Calculated properties

a collision-limit estimate on ωB97M-V//PBE0-D3(BJ) with Lindemann falloff predicts that the gas-phase reaction MoOI3 → MoOI2 + I (remark: not checked against measurements; unsure, as CCSD(T) disagrees) has a log10 of an upper bound on the rate constant in s⁻¹ at 300 °C, in 100 Pa of N2 of -2.1.
HSE06 + Boltzmann transport with a constant relaxation time gives Rh2As in Fm-3m (r2SCAN structure) (remark: the same calculation in r2SCAN missed its lab check on Hall coefficients for a constant mean free path) a low-field Hall coefficient R0 at T = 295 K of 2.25 ×10⁻¹⁰ m³/C.